Computed values

Crystal & Case & Functional & Remark & Bulk-referenced out-of-plane strain between cation planes 1 and 2 (labeled from the surface, two-face average) [%] & Bulk-referenced out-of-plane strain between cation planes 2 and 3 (labeled from the surface, two-face average) [%] & Bulk-referenced out-of-plane strain between cation planes 3 and 4 (labeled from the surface, two-face average) [%] & Bulk-referenced out-of-plane strain between cation planes 4 and 5 (labeled from the surface, two-face average) [%] & Bulk-referenced out-of-plane strain between cation planes 5 and 6 (labeled from the surface, two-face average) [%] & Bulk-referenced out-of-plane strain between cation planes 6 and 7 (labeled from the surface, two-face average) [%] \\
\hline
free-standing ZrO$_{2}$ slab (parent phase: tetragonal P42/nmc, orientation: (100), cation layers: 12) & indices based on a 3.6 × 3.6 × 5.2 Å unit cell, bare surfaces & r²SCAN+rVV10 & this method missed its lab check & -33.4 & 33.8 & -19.6 & 17.2 & -11.9 & 11.9 \\